At the HISS level, H_i near the SiO₂/Si₀.₅Ge₀.₅(001) interface, Si₀.₅Ge₀.₅ strained to Si (4.0 Å into the Si0.5Ge0.5 from interface 2, bonded to 2 Si at charge +1, bonded to 1 Si at charge -1, Fermi level at the VBM of Si0.5Ge0.5, against H2 molecules) (remark: one site in one model; not checked against measurements) shows a ΔE_f, charge state 0 of 1.72 eV and a ΔE_f, charge state -1 of 2.13 eV.

According to r2SCAN on HSE06 geometries, the nitrogen–fluorine complex (N_{O}–F_{O}) in theta-aluminum oxide (charge -1, spin 1/2, on the O site with 3 Al at a mean 1.83 Å and the O site with 4 Al at a mean 1.93 Å, about C1 symmetry, nucleus: O with 4 Al at 1.80 to 1.98 Å, 1.8 Å from the atom with the most spin) (remark: this charge is never the stable one) has a ¹⁷O quadrupole coupling constant of -0.36 MHz and an atomic spin population (Voronoi partitioning) of 0.043 electrons.

At the PBEsol ΔSCF on r2SCAN geometries level, the nitrogen–titanium complex (Nᵢ–Ti_{Si}) in 4H-silicon carbide (4H polytype, charge -1, on the Si site with 4 C at 1.88 to 1.89 Å and the C site with 4 Si at 1.88 to 1.90 Å, atom: Ti with 1 N at 1.83 Å and 4 C at 2.03 to 2.10 Å, part of the defect) (remark: such values missed their lab check, which had only other elements) shows a Ti 2p binding energy minus that of titanium substituting for silicon in charge state 0 of -1.31 eV.

At the r2SCAN+rVV10 level, a Cl atom (bonded to 3 La of the surface) of reacted SiMe3Cl (split into C3H9Si (on O) and Cl (on La)) on clean hexagonal La₂O₃(0001) (coverage 0.83 per nm²) (remark: other products may be lower) shows a length of the shortest bond from chlorine to surface lanthanum of 2.97 Å, a d_max(Cl–La_surf) of 3.43 Å and a height relative to the topmost heavy atom of the surface before adsorption of 1.6 Å.

According to rev-vdW-DF2, Pd_2 on clean GaAs(110) (lowest form found, unreacted with the surface) (remark: the same calculation in r2SCAN+rVV10 missed its lab check; an atom lies within the surface) has an energy per atom to break the cluster up completely into isolated adatoms on the surface of -0.11 eV, a ΔE for detaching one adatom to infinite separation on the surface of -0.22 eV, an energy per metal atom referenced to the bulk phase of the metal of 0.55 eV and an E_b = (E_slab + n E_atom − E_cluster/slab)/n of 3.47 eV.

According to r2SCAN on HSE06 geometries, the zirconium–sulfur complex (Zr_{Si}–S_{O}) in α-quartz silicon dioxide (charge +1, spin 1/2, about C1 symmetry, nucleus: O with 1 Si at 1.61 Å and 1 Zr at 1.90 Å, 2.91 Å from the atom with the most spin) (remark: in a test radical the isotropic part was over 25% off the all-electron value) has a ¹⁷O A_iso of -4.53 MHz and an A_dip(¹⁷O) (A∥ = A_iso + 2A_dip) of -3.23 MHz.

According to r2SCAN meta-GGA, the copper–lanthanum complex (Cuᵢ–La_{Hf}) in m-hafnia (net spin 1 μB at charge +1 and 0 μB at charge 0) (remark: one vibration describes it poorly; the host also self-traps holes; such barriers missed their lab check, and real ones can be far lower) has a Marcus barrier height for hole trapping at the defect with charge 0 of 0.03 eV.

According to HSE06 hybrid DFT, B on Al's site next to a vacancy of Al in wurtzite AlN (P63mc) (charge -1, spin 1, about C1 symmetry, nucleus: Al with 4 N at 1.87 to 1.93 Å, 4.55 Å from the atom with the most spin) (remark: the isotropic part lacks core polarization) has a smallest-magnitude principal value of the ²⁷Al hyperfine tensor of -12.8 MHz, an intermediate-magnitude principal component of A(²⁷Al) of -14.0 MHz and a largest-magnitude principal value of the ²⁷Al hyperfine tensor of -14.2 MHz.

At the harmonic transition-state theory on r2SCAN+rVV10//rev-vdW-DF2 level, Rh(CH₂CHCH₂)₃(ads) → Rh(CH₂CHCH₂)₂(CH₂CHCH)(ads) + H(ads) on Rh(211) at a CO precoverage of 7.3 nm⁻² (1.78 nm² cell) (remark: the same calculation in rev-vdW-DF2 missed its lab check on clean surfaces' barriers; the barrier may be too high, as the path starts above the reactants' lowest state; any barrier to entering the layer is left out; the slab's lower magnetic state isn't used; may be too fast, as any rise to the separated fragments isn't counted) shows a log10(reaction probability per collision from the gas) at 300 °C, site blocking by the layer ignored of 0.0.

According to RPBE ΔSCF on r2SCAN+rVV10 geometries, a Hf atom (in C13H17HfO; bonded to O and 10 C, and to O of the surface) of reacted Hf(MeCp)2Me(OMe) (split into C13H17HfO (on O) and CH3 (on Ru)) on (2×2)-O_hcp/Ru(0001) at θ_O = 0.25 (coverage 0.57 per nm²) (remark: its lab check passed, but had no case like this; its calibration, in a metal, may not carry over; other products may be lower; less sure for a transition metal in a compound) has a Hf 4f7/2 binding energy (referenced to the Fermi level, calibrated to one measured line) of 15.96 eV.

According to r2SCAN on HSE06 geometries, the fluorine–aluminum complex (F_{O}–Al_{Si}) in sinoite (disilicon dinitride oxide) (charge -1, spin 1/2, about C1 symmetry, nucleus: Si with 1 O at 1.63 Å and 3 N at 1.71 to 1.73 Å, 3.1 Å from the atom with the most spin) (remark: this charge is never the stable one; the isotropic part lacks core polarization) has a ²⁹Si isotropic hf coupling (A_xx + A_yy + A_zz)/3 of -35.6 MHz and an axial component b of the ²⁹Si hyperfine tensor (A∥ = a + 2b) of -2.73 MHz.

According to HSE06 hybrid DFT, an O vacancy with added 2 H near the interface of amorphous Al2O3 on ZnO(11-20) (0.5 Å into the ZnO from interface 1) (remark: one site in one model; the passivant doesn't stay bonded at the defect; a nearby site is lower; a lower state of another sort isn't counted; not checked against measurements) has a passivation energy referenced to molecular H₂ (negative = exothermic, E_F at mid-gap of ZnO) of -2.12 eV.

According to optB86b-vdW on r2SCAN geometries, vacancy-mediated palladium diffusion in hexagonal tantalum disilicide (P6₂22, no. 180) (on Ta's site, paired with a vacancy of Ta, rich limits set by the pure elements or spontaneous vacancies, ignoring other compounds) (remark: the same calculation in r2SCAN missed its lab check; an upper bound; diffusion in real samples may be far faster) has a diffusion activation energy at the equilibrium vacancy concentration under Ta-rich conditions of 8.12 eV and a diffusion activation energy at the equilibrium vacancy concentration under Si-rich conditions of 6.76 eV.

At the PBEsol ΔSCF on r2SCAN+rVV10 geometries level, a C atom (in C4H12InN2; bonded to 3 H and N; C-N 1.44 Å; one of 2 alike) of the adsorbed product of the step O-H* + In(NMe2)3 → O-In(NMe2)2* + HNMe2 on hydroxyl-covered wurtzite-type ZnO(0001) bearing 5.6 bridge-bonded OH groups per square nanometer (coverage 0.92 per nm²) (remark: its lab check passed, but had no case like this; the slab has an unscreened polarization field; the slab's own field lowers the top's lines by roughly 0.2 eV against the substrate's; the product may have lower forms) shows an E_B(C 1s) (adsorbate-free surface E_vac = 0, calibrated to one experimental line) of 288.54 eV.

According to r2SCAN on HSE06 geometries, the zinc–silicon complex (Zn_{Ga}–Si_{Ga}) in beta-gallium(III) oxide (C2/m, no. 12) (charge +1, spin 1/2, on the Ga site with 4 O at a mean 1.84 Å and the Ga site with 4 O at a mean 1.84 Å, about C1 symmetry, nucleus: Ga with 4 O at 1.81 to 1.91 Å, 1.91 Å from the atom with the most spin) has a nuclear quadrupole coupling constant (NQCC) of gallium-69 of 26.1 MHz and an atomic spin population (Voronoi partitioning) of -0.006 electrons.

According to HSE06 ΔSCF on r2SCAN+rVV10 geometries, an O atom (bonded to 2 Si of the surface) of reacted N2O (split into N2 (with no bond to the surface) and O (on Si)) on hydrogen-passivated Si(110) surface with one H per outermost Si atom (coverage 0.80 per nm²) (remark: other products may be lower) has an E_B(O 1s) (adsorbate-free surface E_vac = 0, calibrated to one experimental line) of 535.87 eV.

At the r2SCAN on r2SCAN+rVV10 geometries level, a surface Cu atom (bonded to 9 Cu, and to C of the adsorbate; level with the adsorbate-free surface's top heavy atom) beside intact adsorbed dicobalt hexacarbonyl tert-butylacetylene on uncovered (111) face of copper (coverage 0.67 per nm²) (remark: partly dissociated, with a bond stretched by over 18%) shows a ground-state QTAIM charge of Cu of 0.11 e and a Bader charge on Cu in the core-hole state, including the charge of the hole of 0.61 e.

According to rev-vdW-DF2, cyclo[CH(SiI₃)CHCHCHCH]* + * → cyclo[CH(SiI₂)CHCHCHCH]* + I* on Ni/Si-terminated NiSi(010), Miller indices referred to axes with b < a < c (remark: this method missed its lab check) has an energy barrier for the surface reaction from the adsorbed initial state of 0.36 eV and an apparent activation energy relative to the gas-phase reactant of -2.19 eV.

According to r2SCAN meta-GGA, an O atom (bonded to 4 Zn; 2.76 Å from the defect) at an O vacancy holding one H (charge -1; as H on metal; the missing O was bonded to 2 In and 2 Zn; nearest metals Zn at 1.8 Å, Zn at 2.0 Å, In at 2.3 Å, In at 2.7 Å and Zn at 3.4 Å) in a-In-Zn-O (cation ratio In:Zn = 1:5) (remark: such values missed their lab check; a learned potential made the glass; it may ionize in a larger cell; metals trap two of the electrons, and in HSE06 such forms are almost never as stable as charge +1) has a ¹⁷O QCC (C_Q) of 2.96 MHz and a η (EFG) of 0.24.

According to DD-PBE0, one Cl atom replacing one O atom in a-InGaZnO₄ at a reduced density of 4.75 g/cm³ (at an O site originally bonded to Ga at 1.88 Å, Zn at 2.01 Å, In at 2.26 Å, In at 2.45 Å) (remark: a learned potential made the glass; not checked against measurements; one site in one model) has a Fermi level, counted upwards from the conduction band minimum, at which the ion takes two electrons and parts into a neutral O vacancy and a distant ion (charge +1) of -0.70 eV.

According to PBEsol on r2SCAN geometries, Y substituting for Ni in amorphous Ni₅₀Ta₅₀ (mean over sites) (remark: the same calculation in r2SCAN missed its lab check; a learned potential made the glass; some hops differ from the host atom's; only 1 site gave a value; sites were chosen for an easy hop of the host's atom) has an activation energy of the vacancy hop relative to that of Ni itself (difference in barriers minus vacancy binding) of -1.99 eV.

According to LAK on r2SCAN geometries, a Zn atom (bonded to 5 O and 1 H; to 4 O without the defect; 1.91 Å from the defect) at interstitial H (charge -1; as H on metal; nearest metals Zn at 1.6 Å, Zn at 1.9 Å, Ga at 2.5 Å, Zn at 2.6 Å and Ga at 3.0 Å) in amorphous In-Ga-Zn oxide (In:Ga:Zn = 1:1:2) (remark: such values missed their lab check; a learned potential made the glass; usually not the lowest form at this charge; the sign means little, as η is near 1) has an electric quadrupole interaction constant C_Q(⁶⁷Zn) of 10.0 MHz.

At the r2SCAN meta-GGA level, the hydrogen–oxygen complex (Hᵢ–O_{N}) in β-silicon nitride (P6₃/m, no. 176) (on the N site with 3 Si neighbours at a mean 1.73 Å, net spin 1 μB at charge -1 and 0 μB at charge -2, in a metastable form at charge -2) (remark: one charge is never the lowest (negative U); the pair isn't bound at some charges; such values missed their lab check) shows a Franck–Condon relaxation energy in charge state -1 after a vertical transition from charge state -2 of 2.03 eV, a Huang–Rhys factor in charge state -1, starting from the geometry of charge state -2 of 43, an effective phonon energy at charge -1, -1/-2 configuration coordinate of 45 meV, an effective phonon energy at charge -2, -1/-2 configuration coordinate of 52 meV and an emission FWHM at 0 K for hole capture in charge state -2 of 0.80 eV.

At the r2SCAN-D4//ωB97X-D3(BJ) level, the reactant complex of the gas-phase protolysis Cu(hfac)(vtms) + H2O2 → Cu(vtms)(OOH) + Hhfac (singlet; Hhfac: hexafluoroacetylacetone (enol), hfac: hexafluoroacetylacetonate, vtms: vinyltrimethylsilane, SiC5H12) (remark: not checked against measurements) shows a ΔH_298 with respect to the isolated reactants of -35.5 kJ/mol.